Simulation summary

A Zn atom (neighbours O at 1.89, 1.99, 2.01 and 2.02 Å; nearest metal Zn at 2.86 Å; 6.54 Å from the defect) at an O vacancy holding one H (charge 0; as H on metal; the missing O was bonded to 2 In and 1 Ga; nearest metals Ga at 2.1 Å, Ga at 2.3 Å, In at 2.5 Å, In at 2.7 Å and In at 3.4 Å) in InGaZnO₄ in the amorphous phase was studied in r2SCAN (remark: a learned potential made the glass; it may ionize in a larger cell; this form is never the stable one in HSE06), where its s-like net spin within the atom's PAW radius equals 0.007 electrons, its α minus β p-electron population in the atom's PAW sphere equals 0.004 electrons and its d-orbital spin population in the atom's PAW sphere equals 0.000 electrons.